Calculated properties

crystal; symmetry; case; method; remark; result; lab value
CdLiPtV; F-43m; -; PET-OMat-S+D3(BJ) (machine-learned potential); without LO-TO splitting; maximum zone-center phonon frequency (no LO-TO splitting) 409 cm-1; -
Au3Cr; P63/mmc; spins 90° spiral; optB86b-vdW; -; calculated electronic band gap 0.00 eV; -
S5SeV3; P3m1; -; rev-vdW-DF2; -; net magnetization 0.23 Bohr magnetons per atom; -
CaSiZn; P-6m2; -; LDA; -; calculated electronic band gap 0.00 eV; -
C10H12N2; Cc; at 1.5 GPa; r2SCAN+D3(BJ); without LO-TO splitting; maximum zone-center phonon frequency (no LO-TO splitting) 3199 cm-1; -
CrMo2NRh; P4/mmm; -; MN15-L; doubtful; net magnetization 0.19 Bohr magnetons per atom; -
iron; Fm-3m; +1.2% shear strain between [001] and [110]; r2SCAN-L; -; net magnetization 1.02 Bohr magnetons per atom; unstrained Fe (phase not stated): saturation moment per atom = 2.22 μB (bulk crystalline)
As2BaMnO2PbZn2; I4mm; -; SevenNet-0 (machine-learned potential); -; average volume per atom 19.5 Å^3/atom; -
Y2PdZnO6; R-3; -; DD-RSH-CAM; -; calculated smallest direct gap 4.331 eV; -
face-centered cubic argon; -; -; HSE06+D3; -; average volume per atom 42.7 Å^3/atom; -
Ba3Fe2CuO8; Pmmm; -; CHGNet 0.3.0 (machine-learned potential); -; bulk modulus K 97 GPa; -
Bi4Cd5Sr; P-3m1; +1% uniaxial strain along [11-20]; vdW-DF; -; calculated electronic band gap 0.00 eV; -